Zr$_{2}$Fe$_{3}$Al (space group P6$_{3}$/mmc) by DFT-r2SCAN → maximum zone-center phonon frequency without the nonanalytic correction 367 cm⁻¹
In$_{2}$GeSe (space group I-42d) by DFT-r2SCAN → maximum zone-center phonon frequency without the nonanalytic correction 244 cm⁻¹
La2PdO4 (space group Cmce) by DFT-r2SCAN → maximum zone-center phonon frequency without the nonanalytic correction 572 cm⁻¹
Sr$_{3}$Au$_{2}$ (space group R-3) by DFT-r2SCAN → maximum zone-center phonon frequency without the nonanalytic correction 132 cm⁻¹